Simulation summary

1. OH-terminated amorphous HfO<sub>2</sub> (6.7 OH nm⁻²), inhibitor layer of benzoic acid (bound by PhCOOH + OH* → C7H5O2* + H2O), 1.19 nm² surface unit cell: optB88-vdW//r²SCAN+rVV10 (remark: r2SCAN+rVV10 missed its lab check on layers' densities and losses; one patch of a glass that a learned potential made) reaction energy per newly adsorbed molecule as the surface density rises from 0 to 0.8 molecules/nm² -0.71 eV
2. clean TiN (100) facet, inhibitor layer of (dimethylamino)dimethyl(octyl)silane (bound by SiMe2(nOct)(NMe2) → SiC12H28N* + ½ H2), 1.78 nm² surface unit cell: optB88-vdW//r²SCAN+rVV10 (remark: r2SCAN+rVV10 missed its lab check on layers' densities and losses; this layer may not form) reaction energy per newly adsorbed molecule as the surface density rises from 0 to 0.6 molecules/nm² -1.23 eV